Calculated properties

Q: What does optB86b-vdW on r2SCAN geometries give for vacancy-assisted Mg migration in cubic Al3Sc (scandium trialuminide) (Pm-3m, #221) (on Al's site, paired with a vacancy of Al) (remark: the same calculation in r2SCAN missed its lab check)?
A: The extrinsic diffusion activation energy (fixed vacancy concentration) is 0.99 eV.

Q: What does optB86b-vdW on r2SCAN geometries give for Ru migration by the vacancy mechanism in V2AlC (P63/mmc) (on Al's site, paired with a vacancy of Al) (remark: the same calculation in r2SCAN missed its lab check)?
A: The extrinsic diffusion activation energy (fixed vacancy concentration) is 1.09 eV.